1. initial complex formed by YCl3 and SiH2Cl2 en route to Y(SiHCl2)Cl2 and HCl via gas-phase silylation, calculated as a singlet: PBE0-D3(BJ)//ωB97X-D3(BJ) (remark: not checked against measurements) enthalpy relative to the separated reactants at 298 K -60.8 kJ/mol
2. the product complex of the gas-phase ligand exchange Ni(acac)2 + SiH2I2 → Ni(acac)I + SiH2IOC(CH3)(CHC(CH3)(O)), triplet; acac: acetylacetonate: PBE0-D3(BJ)//ωB97X-D3(BJ) (remark: not checked against measurements; a ground state's spin is unsure) enthalpy relative to the separated reactants at 298 K -92.9 kJ/mol
3. reactant complex of the gas-phase protolysis Ru(Me-amd)2(CO)2 + (CH3)3CNH2 → Ru((CH3)3CNH)(Me-amd)(CO)2 + HMe-amd, singlet; HMe-amd: N,N'-dimethylacetamidine, Me-amd: N,N'-dimethylacetamidinate: ωB97M-V//ωB97X-D3(BJ) (remark: not checked against measurements) enthalpy relative to the separated reactants at 298 K -39.0 kJ/mol
4. reactant adduct in the vapor-phase protolysis step InCl2F + HF → InClF2 + HCl, calculated as a singlet: ωB97M-V//ωB97X-D3(BJ) (remark: not checked against measurements) enthalpy relative to the separated reactants at 298 K -42.5 kJ/mol